Relaxed structures from a DFT study of Sn at the coincidence interface of Mo(110) with N-terminated TiN(111)

They can include metastable forms and reference structures, such as a clean host or a free molecule. Learned potentials proposed many of the starting structures, and made any amorphous part.

A slab (Mo82N52SnTi39), relaxed in r2SCAN with the first 40 atoms held:
174
Lattice="7.2762 2.5725 0 -1.819 12.8626 0 0 0 32.88" pbc="T T F"
Ti 1.447 0.794 12.41
Ti 2.827 3.326 12.444
Ti 5.783 3.336 12.438
Ti 1.125 11.125 12.406
Ti 4.052 11.103 12.439
Ti 2.544 13.684 12.387
Ti 5.472 13.695 12.376
Ti -0.108 3.313 12.483
Ti 4.223 5.902 12.506
Ti -0.28 8.522 12.495
Ti 5.615 8.504 12.55
Ti 1.272 5.947 12.568
Ti 2.655 8.497 12.605
N 1.364 2.379 13.618
N 4.292 2.438 13.577
N 1.12 12.862 13.637
N 5.439 15.36 13.578
N 2.763 4.922 13.72
N 5.657 4.893 13.733
N -0.326 10.363 13.742
N 4.077 12.933 13.737
N -0.099 4.889 13.768
N 4.308 7.502 13.803
N 2.532 10.395 13.789
N 5.403 10.395 13.829
N 1.118 7.726 13.937
Mo 1.327 3.854 15.044
Mo 4.039 3.883 15.068
Mo 5.771 6.43 15.09
Mo 2.882 6.502 15.072
Mo 1.113 11.383 15.127
Mo 5.624 13.909 15.115
Mo 2.06 1.147 15.241
Mo 6.667 3.719 15.226
Mo -0.511 8.806 15.199
Mo 3.935 11.397 15.161
Mo 2.918 13.994 15.183
Mo 0.17 6.25 15.302
Mo 4.79 8.903 15.285
Mo 2.164 9.014 15.379
N 1.363 2.516 6.519
N 4.303 2.508 6.507
N 5.698 5.094 6.539
N -0.303 10.194 6.533
N 1.09 12.778 6.503
N 4.032 12.771 6.515
N 5.425 15.36 6.5
N -0.176 5.085 6.577
N 2.761 5.092 6.558
N 1.23 7.635 6.588
N 4.165 7.645 6.587
N 2.636 10.193 6.556
N 5.572 10.198 6.575
Ti -0.104 1.63 7.283
Ti 2.834 1.625 7.274
Ti 1.299 4.21 7.331
Ti 4.235 4.208 7.304
Ti -0.384 11.911 7.28
Ti 2.557 11.912 7.298
Ti 5.498 11.915 7.322
Ti 3.953 14.485 7.273
Ti -0.235 6.781 7.385
Ti 2.702 6.784 7.379
Ti 5.639 6.787 7.36
Ti 1.163 9.346 7.351
Ti 4.104 9.349 7.372
N 1.431 0.797 8.808
N 2.82 3.378 8.849
N 5.766 3.375 8.823
N 1.159 11.055 8.845
N 2.554 13.647 8.806
N 5.497 13.635 8.82
N -0.118 3.372 8.877
N 1.287 5.933 8.917
N 4.218 5.938 8.902
N -0.246 8.485 8.899
N 2.691 8.491 8.92
N 5.625 8.498 8.921
N 4.093 11.053 8.874
Ti 1.373 2.464 9.946
Ti 5.439 15.339 9.949
Ti 4.321 2.474 9.951
Ti 5.705 5.049 9.968
Ti 2.761 5.055 10.002
Ti -0.303 10.201 9.984
Ti 2.642 10.196 10.018
Ti 1.105 12.769 9.954
Ti 4.034 12.773 9.965
Ti -0.167 5.067 10.06
Ti 1.248 7.635 10.095
Ti 4.176 7.643 10.088
Ti 5.59 10.205 10.05
N -0.066 1.634 11.197
N 2.874 1.64 11.174
N 4.272 4.204 11.227
N -0.345 11.934 11.176
N 2.589 11.936 11.207
N 5.525 11.936 11.243
N 3.993 14.505 11.169
N 1.328 4.204 11.273
N -0.211 6.778 11.333
N 2.729 6.773 11.338
N 5.67 6.769 11.3
N 1.194 9.359 11.295
N 4.12 9.353 11.33
Mo 2.984 2.509 17.341
Mo 5.732 2.489 17.341
Mo 0.261 2.512 17.375
Mo 2.102 5.077 17.383
Mo 4.809 5.093 17.381
Mo -0.621 12.755 17.38
Mo 2.093 12.763 17.407
Mo 4.815 12.763 17.421
Mo -0.645 5.049 17.472
Mo 1.18 7.628 17.497
Mo 3.91 7.622 17.48
Mo 0.252 10.209 17.454
Mo 3 10.232 17.521
Mo 5.722 10.218 17.49
Mo 2.087 1.206 19.625
Mo 1.203 3.767 19.639
Mo 3.929 3.775 19.62
Mo 6.645 3.778 19.614
Mo 5.741 6.339 19.648
Mo 2.982 14.068 19.649
Mo 0.279 6.34 19.676
Mo 3.01 6.341 19.663
Mo -0.658 8.926 19.68
Mo 2.075 8.929 19.696
Mo 4.817 8.921 19.701
Mo -1.573 11.502 19.661
Mo 1.152 11.504 19.674
Mo 3.884 11.503 19.669
Mo 0.269 2.484 21.86
Mo 2.996 2.491 21.871
Mo 5.716 2.487 21.89
Mo 4.826 5.048 21.874
Mo -0.63 5.055 21.874
Mo 2.096 5.052 21.869
Mo 1.183 7.637 21.89
Mo 3.912 7.63 21.875
Mo 0.275 10.236 21.913
Mo 2.994 10.228 21.907
Mo 5.725 10.221 21.893
Mo -0.649 12.795 21.874
Mo 2.084 12.793 21.89
Mo 4.814 12.793 21.897
Mo 2.111 1.216 24.085
Mo 1.164 3.77 24.11
Mo 3.893 3.773 24.105
Mo 6.64 3.756 24.128
Mo 0.279 6.337 24.123
Mo 3.002 6.34 24.113
Mo 5.714 6.354 24.113
Mo -0.621 8.913 24.121
Mo 2.113 8.922 24.125
Mo 4.829 8.925 24.113
Mo -1.545 11.486 24.123
Mo 2.985 14.072 24.134
Mo 1.17 11.528 24.174
Mo 3.888 11.536 24.158
Mo 0.221 2.535 26.215
Mo 2.977 2.518 26.224
Mo 5.676 2.568 26.173
Mo 2.123 5.005 26.241
Mo 4.812 5.088 26.245
Mo 0.312 10.062 26.187
Mo 3.062 10.149 26.238
Mo 5.704 10.191 26.231
Mo 4.892 12.85 26.202
Mo -0.649 5.074 26.255
Mo 1.167 7.576 26.259
Mo 3.89 7.649 26.256
Sn -0.476 12.764 26.635
